Simulation summary

With B2GP-PLYP-D3(BJ)//ωB97X-D3(BJ), we obtain for the gas-phase dissociative electron attachment e⁻ + IrCp(CO)(py) → Ir(CO)(py)⁻ + Cp (py: pyridine) (remark: not checked against measurements; a ground state's spin is unsure) a thermochemical threshold energy at 0 K of 2.54 eV. Calculations on a defect pair of a carbon self-interstitial and magnesium incorporated on the silicon sublattice (C_i–Mg_Si) in 4H-SiC (4H polytype, charge 0, on the Si site with 4 C at 1.88 to 1.89 Å and the C site with 4 Si at 1.88 to 1.90 Å, atom: C with 1 C at 1.24 Å, 2 Si at 1.88 to 1.91 Å and 1 Mg at 2.26 Å, part of the defect) with HSE06 ΔSCF on r2SCAN geometries (remark: such values missed their lab check; less sure, as charge may have moved towards the hole) yield a core-level C 1s binding-energy shift (relative to the mean over C's sites in the perfect crystal) of 1.41 eV. With binary-encounter-Bethe (BEB) theory on Hartree-Fock orbitals with an ωB97M-V threshold, we obtain for gaseous SrMe (name: methylstrontium) (remark: not checked against measurements) a total electron-impact ionization cross section at 8 eV of 2.44 Å², a total electron-impact ionization cross section at 10 eV of 3.92 Å², a total electron-impact ionization cross section at 12 eV of 5.03 Å², a total electron-impact ionization cross section at 15 eV of 6.52 Å², a total electron-impact ionization cross section at 20 eV of 8.18 Å² and a total electron-impact ionization cross section at 30 eV of 9.56 Å². Calculations on the surface reaction CH3C(CH2)CH2(a) → CH3C(CH)CH2(a) + H(a) on the N termination of ε-TaN(10-11) with harmonic transition-state theory on rev-vdW-DF2 (remark: this method missed its lab check on barriers) yield a log10 of the forward rate constant in s⁻¹ (200 °C) of 6.2, a log10 of the forward rate constant in s⁻¹ (300 °C) of 7.6, a log10 of the forward rate constant in s⁻¹ (400 °C) of 8.6 and a log10 of the backward rate constant in s⁻¹ (300 °C, per site at unit coverages) of 0.4. With RPBE//r2SCAN+rVV10, we obtain for the reaction Ga(NMe2)* + F* + Ga(NMe2)3(g) → Ga(NMe2)2* + GaF(NMe2)2(g) at a top Ga atom (originally bonded to 3 F and 2 O) on fluorinated β-phase Ga2O3(010) with 11.6 F per square nanometre (in-plane supercell area: 1.37 nm2) (remark: not checked against measurements; a state may be metastable; the surface is metastable, as it has a lower form) a reaction energy of the ligand's uptake of 0.21 eV. With PBEsol ΔSCF on r2SCAN+rVV10 geometries, we obtain for a surface Ru atom (bonded to H, 6 Al and 4 Ru, and to Si of the adsorbate; 0.2 Å above the adsorbate-free surface's top heavy atom) beside intact adsorbed SiH3 on RuAl(110) (clean surface) (θ = 1.00 nm⁻²) (remark: its lab check passed, but had no case like this; partly dissociated, with a bond stretched by over 18%; at best metastable, as a reacted form is lower) a core-level Ru 3d5/2 binding-energy shift (relative to the substrate's own line) of 0.27 eV. Calculations on gaseous c-C5F8 (name: octafluorocyclopentene) with PBE0-D3(BJ)//ωB97X-D3(BJ) (remark: this method's mean absolute error is over its lab check's limit) yield an adiabatic electron affinity of 0.87 eV. With B2GP-PLYP-D3(BJ)//ωB97X-D3(BJ), we obtain for Cl atom loss from gaseous SnFCl3 to form SnFCl2 (remark: not checked against measurements) a bond dissociation energy at 0 K of 3.50 eV. With ωB97X-D3(BJ), we obtain for gaseous Co(SiCl3)(CO)4⁻ (doublet, anion of: tetracarbonyl(trichlorosilyl)cobalt) a Hirshfeld charge on the Co atom of -0.16 e, a Hirshfeld charge on the trichlorosilyl ligand of -0.40 e, a least positive Hirshfeld charge on one carbonyl ligand of -0.13 e, a most positive Hirshfeld charge on one carbonyl ligand of -0.09 e, a Hirshfeld spin population on the Co atom of 0.58 and a Hirshfeld spin population on the trichlorosilyl ligand of 0.06. Calculations on the etch step *WF3 + *F → WF4(g) (the W is an adatom, and takes F from the terrace) on W(110) at a terrace loading of 0.9 F/nm² (in-plane supercell area: 1.13 nm2) with RPBE//r2SCAN+rVV10 (remark: not checked against measurements; a structure isn't fully relaxed) yield an overall barrier (largest rise from any state to a later one, desorption included) of 3.41 eV. With rev-vdW-DF2, we obtain for CH3CH(CH2)NC(CH2)N adsorbed on the Ni/Si termination of NiSi(111) a net Bader charge on the adsorbate of -2.64 e, a work function change on adsorption (one adsorbate per 1.16 nm²) of -0.70 eV and a highest harmonic wavenumber of the adsorbate of 3047 cm-1. Calculations on I atom loss from gaseous YI3 to form YI2 with r2SCAN-D4//ωB97X-D3(BJ) (remark: not checked against measurements) yield a bond dissociation energy at 0 K of 3.93 eV. With ωB97M-V/SMD//B3LYP-D4, we obtain for the cleavage of the Si-O bond in the HSQ model cluster SiH2(OH)-OSiH3 by aqueous F⁻ (3 additional explicit H₂O, etchant at 1 mol L⁻¹, associative reaction path) (remark: this method missed its lab check; no saddle was found, so a constrained structure stands in for it) an electronic energy of the second transition state relative to the separated reactants (Si-O breaks) of -6.5 kJ/mol. With harmonic transition-state theory on RPBE//rev-vdW-DF2, we obtain for the surface reaction Ta(CH3)3Cl2_ads → Ta(CH3)2Cl2_ads + CH3_ads on Al3Ta(110), Al termination (remark: DFT didn't follow the whole path) a log10 of the backward rate constant in s⁻¹ (300 °C, per site at unit coverages) of -5.6 and a log10 of the reaction probability per collision from the gas (300 °C) of -16.0. With transition-state theory on ωB97M-V//r2SCAN+rVV10, we obtain for the reaction O-Hf(C5H5)(NMe2)2* + NH3 → O-Hf(NH2)(NMe2)2* + CpH (co-reactant's ligand exchange; following O-H* + HfCp(NMe2)3 → O-Hf(C5H5)(NMe2)2* + HNMe2; the grafted Hf is bonded to one O of the surface) on α-cristobalite SiO2(101) with 4.9 single silanols per nm² (1.63 nm² cell) (remark: r2SCAN+rVV10 missed its lab check on barriers; a barrierless path may exist; a higher saddle may lie on the way; the products lie above the transition state) a log10 of the rate of crossing the barrier in s⁻¹ (from the gas at 1 Torr, per free site, 100 °C) of -11.1, a log10 of the rate of crossing the barrier in s⁻¹ (from the gas at 1 Torr, per free site, 200 °C) of -8.2, a log10 of the rate of crossing the barrier in s⁻¹ (from the gas at 1 Torr, per free site, 300 °C) of -6.2, a log10 of the rate of crossing the barrier in s⁻¹ (from the gas at 1 Torr, per free site, 400 °C) of -4.9, a log10 of the rate constant of crossing the barrier in s⁻¹ (from the adsorbed state, 100 °C) of -8.7 and a log10 of the rate constant of crossing the barrier in s⁻¹ (from the adsorbed state, 200 °C) of -4.2. With r2SCAN+rVV10, we obtain for the reaction SbH3(g) → SbH2* + H* (dissociative adsorption) at two bonded surface atoms (bare Si and bare Si) on otherwise hydrogen-covered silicon (110) surface (1.25 nm² simulation cell) a length of the new Sb-Si bond in the product of 2.62 Å and a length of the new H-Si bond in the product of 1.49 Å. Calculations on an O vacancy with 2 N in place of 2 O beside it near the interface of amorphous Al2O3 on amorphous InGaZnO4 (1.2 Å into the amorphous Al2O3 from interface 1) with HSE06 (remark: one site in one model; the defect moves or rebonds away from this site; includes a wider rearrangement of the stack; this method missed its lab check) yield a transition level above valence band of amorphous InGaZnO4 (+3/0) of 1.57 eV. With optB88-vdW//rev-vdW-DF2, we obtain for the bond scission of adsorbed ZnCl2 that gives ZnCl* and Cl* on rhodium (111) (remark: this method puts whole depositions too far uphill) a reaction energy (each species adsorbed separately) of -0.29 eV. Calculations on NiAl (110) surface, bare before adsorption, with 26.0 × 10¹⁴ F atoms/cm² adsorbed (in-plane supercell area: 0.92 nm2) with r2SCAN+rVV10 (remark: a rebuilt layer, which a real surface needn't reach; this method missed its lab check on level shifts) yield a work function of 6.03 eV and a change in work function from the unmodified surface of 1.16 eV. With HSE06, we obtain for LaMgCu2 [P63/mmc] (r2SCAN structure) a product ρλ of resistivity and mean free path (constant mean free path, along a) of 10.5 ×10⁻¹⁶ Ω m², a product ρλ of resistivity and mean free path (constant mean free path, along c) of 25.0 ×10⁻¹⁶ Ω m² and a product ρλ of resistivity and mean free path (constant mean free path, from the conductivity's mean over directions) of 13.0 ×10⁻¹⁶ Ω m². Calculations on the band of the umbrella of CH3 bonded to C (one mode per cell) at the reacting site after the step EtSH → SEt* + H* (EtSH dissociates at a bond to H) on Cu(111) with no preadsorbed species (slab model with a cell area of 0.9 nm²) with rev-vdW-DF2 (remark: such values missed their lab check in r2SCAN+rVV10; the product may have lower forms) yield a harmonic wavenumber of 1352 cm-1. Calculations on a C atom (bonded to 3 H and Ga) of intact adsorbed GaMe on hydroxyl-covered (0001) face of alpha-Al2O3 bearing 15.3 bridged OH groups per square nanometre (θ = 0.73 nm⁻²) with HSE06 ΔSCF on r2SCAN+rVV10 geometries (remark: not checked against measurements) yield a core-level C 1s binding-energy shift (relative to C bonded to 3 H and Ga in gaseous GaMe) of -1.54 eV. Calculations on anion fragmentation (TaF3(NH2)⁻ → TaF3 + NH2⁻, gas phase) with ωB97M-V//ωB97X-D3(BJ) (remark: not checked against measurements) yield a dissociation energy at 0 K of 4.46 eV. With scalar-relativistic PBE0, we obtain for a pair of neutral O and Cu atoms in vacuum (lowest state found, referenced to the free atoms) (remark: not checked against measurements) an interaction energy (0.9 Å apart) of 45.05 eV, an interaction energy (1 Å apart) of 25.49 eV, an interaction energy (1.1 Å apart) of 13.46 eV, an interaction energy (1.2 Å apart) of 6.019 eV, an interaction energy (1.3 Å apart) of 1.658 eV and an interaction energy (1.4 Å apart) of -0.775 eV.